trigonal Li3Nb6O11 in P-3m1, no. 164 was studied in r2SCAN meta-GGA, where its ωp equals 0.24 eV, its rms Fermi velocity ⟨v_F²⟩^(1/2) equals 1.08 ×10⁵ m/s and its transport spin polarisation equals -100 %.

Ca5In2Bi6 in Pbam was studied in r2SCAN+rVV10, where its ωp equals 1.72 eV, its rms Fermi velocity ⟨v_F²⟩^(1/2) equals 4.51 ×10⁵ m/s, its ρ0 × λ equals 79.1 ×10⁻¹⁶ Ω m², its plasma frequency along the direction where it is lowest equals 1.05 eV, its maximum plasma frequency equals 2.08 eV and its product of bulk resistivity and mean free path (ρ0λ) along the optimal axis equals 61.3 ×10⁻¹⁶ Ω m².

monoclinic Sr3InP in C2/m, no. 12 was studied in r2SCAN+rVV10, where its ωp equals 1.52 eV, its rms Fermi velocity ⟨v_F²⟩^(1/2) equals 3.08 ×10⁵ m/s, its ρ0 × λ equals 72.1 ×10⁻¹⁶ Ω m², its plasma frequency along the direction where it is lowest equals 0.50 eV, its maximum plasma frequency equals 2.41 eV and its product of bulk resistivity and mean free path (ρ0λ) along the optimal axis equals 30.7 ×10⁻¹⁶ Ω m².

orthorhombic Hf2Pd8P in Immm, no. 71 was studied in r2SCAN meta-GGA, where its ωp equals 3.12 eV, its rms Fermi velocity ⟨v_F²⟩^(1/2) equals 4.89 ×10⁵ m/s, its ρ0 × λ equals 27.2 ×10⁻¹⁶ Ω m², its plasma frequency along the direction where it is lowest equals 1.93 eV, its maximum plasma frequency equals 4.23 eV and its product of bulk resistivity and mean free path (ρ0λ) along the optimal axis equals 16.1 ×10⁻¹⁶ Ω m².